DFT results

Mg<sub>2</sub>SrTe<sub>3</sub> (space group Pnma) by r²SCAN+rVV10 → bulk modulus K 30 GPa
CaN<sub>2</sub>Si (space group Pbca) by r²SCAN+rVV10 → bulk modulus K 149 GPa
CsGa<sub>2</sub>LiSe<sub>2</sub>Te<sub>2</sub> (space group P2) by r²SCAN+rVV10 → bulk modulus K 19 GPa
Al<sub>5</sub>BiLa<sub>12</sub>Mg<sub>3</sub>Se<sub>27</sub> (space group P3) by r²SCAN → bulk modulus K 47 GPa
Au<sub>3</sub>Cd<sub>5</sub> (space group I4/mcm) by r²SCAN → bulk modulus K 88 GPa
HfLa<sub>3</sub>Mg<sub>3</sub>O<sub>12</sub>Ta (space group Fddd) by r²SCAN → bulk modulus K 140 GPa
Na<sub>3</sub>S<sub>16</sub>Sc<sub>8</sub>Zr<sub>3</sub> (space group R3m) by r²SCAN → bulk modulus K 74 GPa
F<sub>36</sub>KNa<sub>11</sub>Rh<sub>6</sub> (space group P3) by r²SCAN → bulk modulus K 34 GPa